r2SCAN+rVV10 gives monoclinic SnZnCu2S2TeSe (Cm, no. 8) (remark: doubtful: it includes the strain energy of another functional's geometry) a formation energy from the elements of -0.5 eV atom⁻¹.
PET-OMAD-S (machine-learned potential) gives trigonal ordered Ga0.125Al0.875P (P3m1, no. 156) a bulk modulus B of 82 GPa.
PET-OMat-S (machine-learned potential) predicts that rhombohedral B6Ge (R-3m, no. 166) has a bulk modulus B of 151 GPa.
DFT-PBEsol gives trigonal ordered ScAl0.5Ga0.5WO6 (P-3, no. 147) a static dielectric constant ε0 of 31.
DFT-PBEsol predicts that orthorhombic PtIrW2 (Pmmm, no. 47) has a frequency of the lowest Γ-point optical mode (negative values denote imaginary frequencies) of 110.3 cm^-1, an EPC constant λ of 0.558 and a mean free path of electrons at room temperature of 7.338 nm.
rVV10 predicts that hexagonal InTe (indium monotelluride) (P-6m2, no. 187) has a formation energy from the elements of -0.3 eV atom⁻¹. Experiment gives InTe (I4/mcm) a formation enthalpy of -17.2 kcal/mol (298 K).
DFT-r2SCAN predicts that Bi4Al3GaO12 (P-1) has a formation energy from the elements of -2.1 eV atom⁻¹.
DFT-r2SCAN gives Rb2Po (I4/mmm) a calculated VBM–CBM gap of 1.8 eV.
DFT-r2SCAN predicts that orthorhombic TiTaN2 (Cmc21, no. 36) has a ρ(300 K) of 39 μΩ·cm.
DFT-HSE06 predicts that tetragonal AlScCu2Se4 (I-42m, no. 121) (+1.5% biaxial strain parallel to (001)) has a calculated lowest direct bandgap of 2.418 eV, an elastic strain energy of 2.257 meV per atom and an average of the two in-plane principal stresses (tension taken as positive) of 1.031 GPa.
MACE-MPA-0 (machine-learned potential) gives trigonal ordered Zn0.5Hg0.5Se0.25Te0.75 (P3m1, no. 156) an elastic stiffness coefficient c44 of 14.37 GPa, a polycrystalline Poisson's ratio ν (Hill average) of 0.324, a longitudinal acoustic velocity (polycrystalline average) of 3.111 km/s, a speed of sound (shear waves, polycrystal) of 1.588 km/s and a ΘD (elastic) of 167.1 K.
PET-OMAD-S (machine-learned potential) gives InAlMo2O8 (P-3m1) (-0.5% biaxial strain in the (0001) plane) an elastic strain energy of 0.415 meV per atom and an average of the two in-plane principal stresses (tension taken as positive) of -0.829 GPa.